[DFT-r2SCAN] TmCo3B2 in P6/mmm, no. 191 (remark: 4f moments left out): energy difference ΔE = E(AFM) − E(FM) with both states in the same structure = -8.8 meV per magnetic atom, change in the magnetic energy difference (antiparallel minus parallel) per 1% volume increase = -0.43 meV per magnetic atom, local moment size ratio mFM/m_AFM = 0.78, relative volume excess of the ferromagnetic state over the antiparallel spin state = -0.15 %
[DFT-r2SCAN] LiRhIrGa4 in P4/mmm: crystallographic density Dx = 9.17 g/cc, decomposition energy ΔEd (compound minus competing phases) = 37 meV/atom, cohesive energy = 4.16 eV per atom, D(EF) = 0.37 per eV per atom